Computed values

compound & system & functional & remark & energy of the electron valley a fraction 0.25 from K toward H, referenced to the CBM, undoped host [eV] & doping-induced change in the separation from the CB minimum of the conduction valley at 0.25 of the way from K to H [eV] & energy separation of the K valence valley below the VBM in the pristine host [eV] & doping-induced change in the depth of the K valence valley below the VBM [eV] \\
\hline
substitutionally doped 2H-WSe₂ (P63/mmc, S on Se, site fraction 6.25%, N_S = 2.0×10²¹ cm⁻³) & layered bulk, periodic dopants (q = 0), undoped r2SCAN+rVV10 cell, w/o SOC & HSE06 on r2SCAN+rVV10 geometries & not checked against measurements & 0.259 & -0.040 & 0.192 & 0.038 \\